Computed values

| Compound | Symmetry | System | Method | Remark | Result | expt. |
|---|---|---|---|---|---|---|
| SnSi₂C₃ | I-4m2 | (001) biaxial strain, ε = +2.4% | SCAN | - | hole mass (harmonic mean over directions) 0.417 m_e; energy relative to the unstrained cell 15.04 meV/atom; mean in-plane stress, positive in tension 8.107 GPa | - |
| In₃AlGa₂P₆ | P31m | - | PET-OMat-S (machine-learned potential) | without LO-TO splitting | top optical phonon 400 cm-1 | - |
| Cd5S4Te | I4/m | - | SevenNet-l3i5 (machine-learned potential) | - | volume 22.6 Å³/atom | - |
| Ba₂SnPbO₆ | P4/mmm | ordering with P4/mmm symmetry, 67% of pairs unlike | r2SCAN | - | density 7.693 g/cm³; mean distance to the nearest neighbour 2.257 Å | - |
| YMnSi | P4/nmm | - | r2SCAN | doubtful: it includes the strain energy of another functional's geometry | energy of formation -0.60 eV/atom | - |
| WV₃O₈ | Pmmm | - | PW91 | - | density of states within about 0.4 eV of the Fermi level 0.491 states/eV per atom; spin polarisation near the Fermi level 78.29 %; largest spin moment on one atom 1.567 μB | - |
| Pb2CuTlO5 | P4/mmm | - | PBE | - | density 9.767 g/cm³; mean distance to the nearest neighbour 2.185 Å; lattice constant a 3.798 Å; lattice constant c 8.984 Å; mean distance from the Pb site to its 9 nearest neighbours 2.698 Å | - |
| Li₂SrSnS₄ | I-42m | - | GW (G0W0 from PBEsol) | - | computed smallest direct gap 3.919 eV | band gap 3.1 eV (tetragonal) |
| Ni3Pd | P-6m2 | - | MACE-MPA-0 (machine-learned potential) | - | elastic constant C44 65.36 GPa; Poisson's ratio (Hill average) 0.326; longitudinal speed of sound in a polycrystal 5.561 km/s; transverse speed of sound in a polycrystal 2.826 km/s; elastic Debye temperature 409.4 K | - |
| Pb₂ZrSnO₆ | Pmm2 | +1.5% uniaxial deformation along [100] | r2SCAN | - | volume 14.3 Å³/atom | - |
| Ni3In2S2 | R-3m | +1.5% uniaxial strain along [0001] | PBEsol | - | density of states within about 0.2 eV of the Fermi level 0.518 states/eV per atom | - |
| SnGe | P63mc | - | PBE | - | energy of formation 0.06 eV/atom | - |